## zinc-blende silicon carbide, B-B pair (BSi–BC), ground-state structure at each charge state q
DD-r2SCAN results
remark: not checked against measurements
relaxation volume at charge -1, Fermi level at the top of the valence band: -0.8 Å^3
relaxation volume in charge state -1 with the Fermi level at the conduction band minimum: -0.5 Å^3
formation energy shift per percent of tensile biaxial (001) strain, q = -1, at E$_F$ = E$_V$: 16 meV/%
strain derivative of the defect formation energy for uniaxial stress along [110] (tensile strain positive), charge state -1, E$_F$ at the VBM, minimum over defect orientations: 3 meV/%
maximum strain derivative of the defect formation energy over orientations, uniaxial tension along [110], charge state -1, Fermi level at the VBM: 14 meV/%

## HfO2 (Pca21), C on O's site next to Ti on Hf's site, in its lowest form at each charge
DD-r2SCAN results
remark: not checked against measurements
relaxation volume at charge +2, Fermi level at the top of the valence band: -0.3 Å^3
relaxation volume in charge state +2 with the Fermi level at the conduction band minimum: 3.4 Å^3
formation energy shift per percent of tensile biaxial (001) strain, q = +2, at E$_F$ = E$_V$: 13 meV/%
∂E$_{form}$/∂ε for [100] uniaxial loading with free lateral relaxation, tensile strain positive, charge +2, Fermi energy at the VBM: 17 meV/%

## diamond cubic silicon (Fd$\bar{3}$m), C-N pair (C$_{i}$–N$_{Si}$), ground-state structure at each charge state q
HSE06 results
relaxation volume in charge state 0: -20.7 Å^3
min. slope of formation energy vs. (001) biaxial tensile strain across orientational variants of the defect, charge 0: 65 meV/%
(dE_f/dε_∥)_max over orientations, (001) biaxial strain, tension positive, q = 0: 345 meV/%
dE_f/dε for uniaxial stress ∥ [110] (ε > 0 in tension, q = 0, min. over orientations): 14 meV/%
strain derivative of the defect formation energy for uniaxial stress along [110] (tensile strain positive), charge state 0, maximum over defect orientations: 227 meV/%